Calculated properties

RPBE ΔSCF on r²SCAN+rVV10 geometries run on NiSi(010) (clean surface, Pnma indexing, b = shortest axis), C atom (in C2H5; bonded to 3 H and C) of reacted ZnEt2 (split into C2H5Zn (on Ni and Si) and C2H5 (on Si)), coverage 0.44 per nm² (remark: not checked against measurements; the thin slab distorts; the surface is metastable, as it has a lower form; other products may be lower) finished: core-level C 1s binding-energy shift (relative to C bonded to 3 H and C in gaseous ZnEt2, after adding the adsorbate-free surface's work function) = -1.47 eV
r²SCAN+rVV10 run on coherent epitaxial Fe film on Pd(111), 1 monolayer (remark: the slab's magnetism may be an artefact) finished: work function = 4.63 eV, shortest distance from the first layer to substrate Pd = 2.57 Å, Bader charge per atom of the first layer = 0.29 e, magnitude of the top layer's Hirshfeld spin moment per atom = 3.19 μB, top layer's d-band centre relative to the Fermi level = -1.46 eV
transition-state theory on r²SCAN+rVV10 run on bridged organosilica glass (SiCOH) with 25% CH2 and 75% O bridges (simulated as Si32C16O48H32), reaction Si-O + HCl → Si-Cl + H-O of one molecule with one Si-O bond, at one 1.63 Å bond picked as typical, with the attacked Si bonded to 3 O and 1 C, and the leaving O to 2 Si at an angle of 140° to the bond (remark: not checked against measurements; the glass is a bond-switching model; may be several orders of magnitude too high; the attacked bond doesn't fully break; no tunnelling or back reaction) finished: log10 of the rate constant in s⁻¹ (once the molecule is beside the bond, 25 °C) = -18.8, log10 of the rate per bond in s⁻¹ (in equilibrium with the gas at 1 bar, 25 °C) = -20.6
ωB97X-D3(BJ) run on gaseous GaMe2(AsH3)⁺, singlet, cation of: (arsine)dimethylgallium finished: Ga-C distance (center to ligand) = 1.929 Å, Ga-As distance = 2.588 Å, smallest As-Ga-C angle = 105 degrees, largest As-Ga-C angle = 106 degrees, C-Ga-C angle = 148 degrees
B3LYP-D4/C-PCM run on third intermediate in the aqueous cleavage of the Si-N bond of SiF3-NH2 (a cluster model of silicon nitride) by OH⁻, 3 further explicit waters, etchant at 1 mol/L, associative path; at this point: adduct finished: Si-N distance (bond to the leaving group) = 1.948 Å, Si-O distance (new bond) = 1.622 Å, angle between the new bond and the bond to the leaving group = 94 degrees
optB88-vdW//rev-vdW-DF2 run on P2_ad → 2 P_ad on Mo(321) (remark: the same calculation in rev-vdW-DF2 missed its lab check; no saddle, as the path falls straight to the products) finished: energy of the proposed path's top above the adsorbed reactant = 0.15 eV
r²SCAN ΔSCF run on non-crystalline In–Ga–Zn oxide with [In]:[Ga]:[Zn] = 5:1:3, O atom (of those within 4 Å) whose 1s level changes most at an O vacancy (charge +2) (remark: not checked against measurements; a learned potential made the glass; without the cell's charged background, about 0.2 eV higher per unit of positive charge; some sites aren't minima in HSE06; some sites include a lasting rearrangement of the glass) finished: core-level O 1s binding-energy shift (relative to its element's mean in the defect-free film, mean over 16 sites) = 0.23 eV, core-level O 1s binding-energy shift (relative to its element's mean in the defect-free film, lowest of 16 sites) = -0.48 eV, core-level O 1s binding-energy shift (relative to its element's mean in the defect-free film, highest of 16 sites) = 1.04 eV, core-level O 1s binding-energy shift (relative to its element's mean in the defect-free film, mean over the 3 sites where it's bonded to 2 In and 2 Zn) = 0.12 eV, core-level O 1s binding-energy shift (relative to its element's mean in the defect-free film, mean over the 4 sites where it's bonded to 3 In and 1 Zn) = 0.44 eV
HSE06 (relaxed in HSE06) run on V_O in a-In-Ga-Zn-O (In:Ga:Zn = 2:1:3), 162-atom sample no. 6, Fermi level at the conduction band minimum, against ½O2 (remark: a learned potential made the glass; not checked against measurements) finished: lowest formation energy plus long-range migration barrier (charge +2) = 3.00 eV